KNbO3 (Pm-3m), +1.2% uniaxial strain along [111]; DFT (PBEsol) (remark: without LO-TO splitting); ω_max(Γ) 492 cm^-1; vs lab value: unstrained KNbO3 (cubic, Pm-3m): highest zone-centre phonon = 815 cm⁻¹ (1180 K, LO3 mode, IR reflectance)
AlFe₂O₉Sc₃ (#65); PET-OMat-S (machine-learned potential) (remark: without LO-TO splitting); ω_max(Γ) 825 cm^-1